crystal, space group, case, functional, remark, result
oxidative addition PtCl2(CO)(g) + HBr(g) → PtHBrCl2(CO)(g), -, -, ωB97X-D3(BJ), -, reaction entropy at 298 K and 1 bar -136.7 J/(mol K); zero-point contribution to the reaction enthalpy 7.6 kJ/mol
MoP, "P-6m2, No. 187", "Ga solute, Δμi ≤ 0 and vacancy E_f ≥ 0 as the only bounds on the rich limits, no limits from other compounds", PBEsol on r²SCAN geometries, not checked against measurements, "equilibrium activation energy of diffusion as an interstitial, from its most stable site (Mo-rich) 6.23 eV; equilibrium activation energy of diffusion as an interstitial, from its most stable site (P-rich) 4.71 eV"